First-principles data

We ran r²SCAN on Ni4Ca4Ge3 [Cmcm] and found that its crystallographic density Dx is 4.82 g/cm3, its ΔE vs. competing phases is -9 meV/atom, its cohesive energy is 4.04 eV/atom and its electronic density of states at the Fermi level N(EF) is 0.42 per eV per atom.
We ran r²SCAN on Ti16C5N3 [R-3m] and found that its crystallographic density Dx is 4.63 g/cm3, its ΔE vs. competing phases is 36 meV/atom, its cohesive energy is 6.29 eV/atom and its electronic density of states at the Fermi level N(EF) is 0.51 per eV per atom.
We ran r²SCAN on Y6Se5S [C2/m] and found that its crystallographic density Dx is 5.64 g/cm3, its ΔE vs. competing phases is -3 meV/atom, its cohesive energy is 5.42 eV/atom and its electronic density of states at the Fermi level N(EF) is 0.30 per eV per atom.
When Mo2P3O12 [P1] is calculated with r2SCAN+U, the crystallographic density Dx is 3.35 g/cm3 and the ΔE vs. competing phases is 17 meV/atom.